amorphous TiSi2O6, reaction Ti-O + H2O → Ti-OH + H-O of one molecule with one Ti-O bond, at one 1.75 Å bond picked for a low transition state, with the attacked Ti bonded to 4 O, and the leaving O to 2 Ti at an angle of 99° to the bond by r2SCAN+rVV10 (remark: a learned potential made the glass; the attacked bond doesn't fully break) → calculated gap of the cell at Γ (at the transition state) 3.78 eV, calculated gap of the cell at Γ (in the product) 3.65 eV
solid Ni(C12H28NP2SeTe)2 (C12H28NP2SeTe has SMILES CC(C)P(=[Se])(N=P([Te-])(C(C)C)C(C)C)C(C)C), molecular crystal, space group P1̄, Z = 1 in the primitive cell by rev-vdW-DF2 (remark: this method missed its lab check on differences between like compounds) → change in zero-point energy on sublimation -3.1 kJ/mol
sapphire (Al₂O₃), Cd_Al, defects of charge -1 at 1 × 10²⁰ cm⁻³, no scattering by free electrons or holes by HSE06 (partly with r2SCAN force constants) + T-matrix and Boltzmann transport (remark: the same calculation in r2SCAN missed its lab check on dopants that give free carriers; the defect's scattering is probably a little low; may not be converged in the phonon mesh) → lattice thermal conductivity at 300 K (perpendicular to c) 26.4 W/(m K), lattice thermal conductivity at 300 K (along c) 27.5 W/(m K)
R-type 2L-WS₂ in a sliding-induced stacking transition from AbA BcB to AbA CaC, stacking sequence read from the bottom up, capital letters denote anions by optB86b-vdW (remark: not checked against measurements; sensitive to the choice of valence shells) → energy of a shear domain wall (Frenkel-Kontorova model) 0.969 eV/nm, energy of a tensile domain wall (Frenkel-Kontorova model) 1.540 eV/nm, width of a tensile domain wall (Frenkel-Kontorova model) 6.87 nm
melt-quenched amorphous InGaZnO₄ (quench rate 3 K/ps), Zn atom (bonded to 5 O; 3.04 Å from the defect) at interstitial H (charge -1; as a hydroxyl; nearest metals Zn at 2.3 Å, Zn at 2.5 Å, In at 2.6 Å, In at 2.6 Å and Ga at 3.0 Å) by r2SCAN (remark: such values missed their lab check; a learned potential made the glass; it may ionize in a larger cell; metals trap two of the electrons, and in HSE06 such forms are almost never as stable as charge +1) → quadrupole coupling C_Q of ⁶⁷Zn -15.5 MHz, field-gradient asymmetry η 0.67
cubic Al₃Sc (space group #221), F at a vacancy trap on the Al sublattice, F with 1 Al and 2 Sc neighbors by r2SCAN (remark: rough, from a coarse k-mesh) → relaxation volume 4.3 Å³
gas-phase dissociation Hdmpd → (CH3)2CCHC(CH2)2 + H, parent molecule: 2,4-dimethyl-1,3-pentadiene by r2SCAN-D4//ωB97X-D3(BJ) (remark: not checked against measurements) → bond dissociation energy at 0 K 3.51 eV
gas-phase dissociative electron attachment e⁻ + GaMe2(dmp) → GaMe(dmp)⁻ + CH3, dmp: 3-dimethylaminopropyl by B2GP-PLYP-D3(BJ)//ωB97X-D3(BJ) (remark: not checked against measurements) → thermochemical threshold energy at 0 K 2.88 eV
clean Mo(110) surface, reaction [C4H10N]* + MoCl5 → Cl* + [C4H10N]MoCl4 at a full inhibitor layer of butylamine (bound by BuNH2 → C4H10N* + ½ H2; 5.9 per nm²), 10 Pa gas pressure, 1.54 nm² cell by transition-state theory on optB88-vdW//r2SCAN+rVV10 (remark: not checked against measurements; each molecule is taken to wait as the bound ion; from a constrained structure, not a true saddle; the top may be a constrained point on the way into the layer; with estimated vibrations) → log10 of the reverse rate constant in s⁻¹ (400 °C) -1.1, log10 of the reaction probability per collision (400 °C) -14.4
bare a-HfO₂, etch step *Hf + *OH + HBr(g) → *Hf-Br + H2O(g) (HBr turning OH into H2O; once the site has reacted with 1 HBr), lateral cell area of 1.19 nm² by HSE06-D3(BJ)//r2SCAN+rVV10 (remark: not checked against measurements; a better way to the gas may need less; one patch of a glass that a learned potential made) → desorption energy of the gaseous product 0.75 eV
the gas-phase dissociative ionization e⁻ + Zn(SiCl3)Cl → ZnCl + SiCl3⁺ + 2 e⁻ by B2GP-PLYP-D3(BJ)//ωB97X-D3(BJ) (remark: not checked against measurements) → thermochemical threshold energy at 0 K 10.86 eV
gas-phase reaction SiH3(NCO) → SiH3 + NCO by CCSD(T)//PBE0-D3(BJ) (remark: not checked against measurements) → bond dissociation enthalpy at 298 K 479.8 kJ/mol
hexagonal BN, K_B by r2SCAN+rVV10 (remark: the spin is unsure; this charge state isn't settled) → local moment on the K atom (charge 0, in its PAW sphere) 0.00 μB
2H-MoS₂, nearest-neighbor O_S–Hᵢ pair, C_3v-symmetric center with charge +1, 2H host at measured lattice parameters by r2SCAN → bond length H-O (at the defect) 0.974 Å, net spin moment 0 μB
(2×1) phase of Cl-covered Si(001), reaction SiH3(g) + Cl* → SiH3Cl(g) (abstraction by a radical) at a surface Ge atom next to Si, 2.36 nm² slab cell by r2SCAN+rVV10 (remark: not checked against measurements) → reaction energy (from the separated reactants to the separated products) -1.01 eV, reaction energy (from the separated reactants to the adsorbed products, before desorption) -1.26 eV, desorption energy of the gaseous product 0.25 eV
gas-phase ion-pair production with cation rearrangement (e⁻ + GaCl₂(OSiH₃) → GaCl₂⁻ + SiH₃O⁺ + e⁻) by CCSD(T)//ωB97X-D3(BJ) (remark: not checked against measurements) → thermochemical threshold energy at 0 K 7.63 eV